Calculations on a single Ag atom adsorbed on bare Si(100) in the p(2×2) asymmetric-dimer reconstruction with PBEsol (remark: the same calculation in r2SCAN+rVV10 missed its lab check on barriers; the search for paths was incomplete) yield a hopping diffusion barrier in the easiest direction of 0.419 eV and a hopping diffusion barrier in the second easiest direction of 0.586 eV.
Calculations on a single Co adatom on Ru(0001) with Cu in a quarter of its top layer with RPBE (remark: not checked against measurements; the added element's arrangement is assumed) yield a hopping diffusion barrier in the easiest direction of 0.692 eV.
Calculations on the Mg adatom on single-layer 1T-SnS₂ with rev-vdW-DF2 (remark: the same calculation in r2SCAN+rVV10 missed its lab check on barriers) yield a hopping diffusion barrier in the easiest direction of 0.720 eV.
Calculations on a single Ta adatom on Ti(0001) under 1.5% of biaxial compression with r2SCAN+rVV10 (remark: not checked against measurements; functionals disagree on its spin) yield a hopping diffusion barrier in the easiest direction of 0.022 eV.
Calculations on a Zn monomer on Zr(0001) with PBEsol (remark: the same calculation in r2SCAN+rVV10 missed its lab check on barriers) yield a hopping diffusion barrier in the easiest direction of 0.112 eV.
Calculations on a single C adatom on monolayer MoTe2 with r2SCAN+rVV10 (remark: this method missed its lab check on barriers; the adatom is metastable, as it's lower once it enters or rearranges the surface; it may sink or react before it hops; assumes that the spin changes freely along the path) yield a hopping diffusion barrier in the easiest direction of 1.719 eV.
With RPBE, we obtain for a single Fe adatom on bare CoSi2(111), ending in a Si-Co-Si trilayer (remark: the same calculation in r2SCAN+rVV10 missed its lab check on barriers) a hopping diffusion barrier in the easiest direction of 1.698 eV.
With PBEsol, we obtain for a Rh monomer on Re(0001) (remark: the same calculation in r2SCAN+rVV10 missed its lab check on barriers) a hopping diffusion barrier in the easiest direction of 0.590 eV.